r2SCAN run on RaSrMgWO6 (space group F-43m) finished: electron density of states mass = 3.1 m_e, effective density of conduction states at 300 K = 1.3e+20 per cm³, distance to the next conduction band = 0.70 eV, hole mass = 2.3 m_e, hole density of states mass = 7.7 m_e, effective density of valence states at 300 K = 5.4e+20 per cm³
r2SCAN+U run on Co2(PO4)(OH) (space group Pnnm) finished: electron density of states mass = 14 m_e, effective density of conduction states at 300 K = 1.3e+21 per cm³, distance to the next conduction band of its spin = 0.20 eV, hole mass = 3.5 m_e, hole density of states mass = 4.8 m_e, effective density of valence states at 300 K = 2.6e+20 per cm³